Simulation summary

(10-11) Li2UN2 surface in P-3m1, trigonal, 10.5 Å film | SCAN+rVV10 | work function Φ 2.8 eV
(010) MoCr surface in Cmmm, orthorhombic, 12.8 Å film | DFT-r2SCAN | work function Φ 4.6 eV
MgCeCu2 in P63/mmc, (10-10) surface, 11.8 Å film | DFT-PBEsol | work function Φ 3.0 eV
(11-20) NbAu2 surface in P6/mmm, hexagonal, 6.9 Å film | DFT-HSE06 | work function Φ 5.0 eV
MnSi2, (001)-cut slab, about 15 Å thick, with Sn for the outermost Si | DFT-PBEsol | work function Φ 4.8 eV
MgZr2Rh in P4mm, (110) surface, 6.8 Å film | WC | work function Φ 3.5 eV
PtNb2S4Se2 in C2/m, monoclinic, ultrathin sheet, 2 layers | r²SCAN+D3(BJ) | work function Φ 5.4 eV
(100) Ba2Y2Ge2O surface in I4/mmm, tetragonal, 11.6 Å film | optB88-vdW | work function Φ 2.1 eV
(010) LaY2RhPd2Sn3 surface in Amm2, orthorhombic, 6.5 Å film | AM05 | work function Φ 2.8 eV
LaFeSi3 in I4mm, (100) surface, 6.2 Å film | HISS (remark: doubtful: the cells may be in different spin or electronic states, so their differences needn't come from the stated change) | work function Φ 3.6 eV
CuBr2 in C2/m, monoclinic, ultrathin sheet, 3 layers | r²SCAN+rVV10 | work function Φ 6.2 eV
(010) ZrCoGe surface in Pnma, orthorhombic, 7.8 Å film | DFT-HSE06 | work function Φ 4.3 eV
(001) Nb2W2Mo3 surface in C2/m, monoclinic, 21.1 Å film | SG4 | work function Φ 3.7 eV
YBiO2I2, Se substituting for I (next to 1 Bi, 4 I, 4 O and 4 Y) in a sheet, 1 in 8 | DFT-PBEsol (remark: doubtful) | work function Φ 6.2 eV
(010) RuRhPtAl3 surface in Amm2, orthorhombic, 8.3 Å film | DFT-HSE06 | work function Φ 4.8 eV
(001) rock-salt ThN surface in Fm-3m, cubic, 10.2 Å film | DFT-HSE06 | work function Φ 2.5 eV; vs experiment: ThN (Fm-3m): work function 3.1 eV
(10-11) TaCo6Si6 surface in P6/mmm, hexagonal, 7.3 Å film | DFT-HSE06 | work function Φ 5.1 eV
(001) Y4PdNi surface in C2/c, monoclinic, 7.7 Å film | DFT-r2SCAN | work function Φ 3.2 eV
(110) Mg4In2N surface in I4_1/amd, tetragonal, 4.6 Å film | DFT-r2SCAN | work function Φ 3.7 eV
HfTiInN in P-3m1, (11-20) surface, 7.9 Å film | DFT-r2SCAN | work function Φ 3.5 eV
(001) Ti4Nb2Mo surface in P-1, triclinic, 18.1 Å film | DFT-PBEsol | work function Φ 4.0 eV
(100) ordered InP0.2As0.8 surface in I4/mmm, tetragonal, 7.9 Å film | optPBE-vdW | work function Φ 4.9 eV
(100) MgMnP surface in P4/nmm, tetragonal, 5.6 Å film | HSEsol | work function Φ 4.2 eV
(010) NbP2 surface in C2/m, monoclinic, 9.7 Å film | DFT-r2SCAN (remark: doubtful) | work function Φ 4.5 eV
(010) Ca2O2Cl3 surface in C2/m, monoclinic, 10.0 Å film | DFT-r2SCAN | work function Φ 6.0 eV
(010) Ni5Ge surface in Cmmm, orthorhombic, 10.4 Å film | HISS (remark: doubtful) | work function Φ 4.3 eV
(010) NbWPd2Si2 surface in P2_1/m, monoclinic, 5.5 Å film | r²SCAN+SOC | work function Φ 4.6 eV
(101) RhPdBi4 surface in P4/mmm, tetragonal, 15.4 Å film | DFT-r2SCAN | work function Φ 4.2 eV
(10-10) Hf3Ir2CuAl3 surface in P-62m, hexagonal, 12.4 Å film | DFT (LDA) | work function Φ 4.0 eV
In3AlP4 in R-3m, (11-20) surface, 9.5 Å film | DFT-HSE06 | work function Φ 5.0 eV
(11-20) CsRhSe2 surface in R3m, rhombohedral, 3.9 Å film | DFT-r2SCAN | work function Φ 2.9 eV
(100) YGeS surface in I4/mmm, tetragonal, 5.6 Å film | vdW-DF3-opt2 | work function Φ 4.4 eV